First-principles data

With PBE0@PBE, we obtain for a two-dimensional crystal of In8Te4Se3S (in-plane ε_xx = ε_yy = +0.75%) (remark: doubtful) a valence band maximum below the vacuum level of 6.09 eV.

Calculations on a two-dimensional crystal of NaSbBr4 (lattice parameters set to AgSbBr4 values) with DFT (PBEsol) yield a valence band maximum below the vacuum level of 6.67 eV.